First-principles data

Calculations on Ir2NbTiCa (space group I-4m2) with r²SCAN+SOC yield a density of states within about 0.4 eV of the Fermi level of 0.584 states/eV per atom.

With DFT (PBEsol), we obtain for a tungsten-for-indium substitution (site 1 of 2) in InSb-IV (space group Cmcm) (1 out of 12) (remark: doubtful: the cells may differ in a second way, such as a distortion that only some of them made, so their differences needn't come from the stated change) a mean distance from the doped site to its 8 nearest neighbours of 2.907 Å and a change in volume per atom of -2.748 %.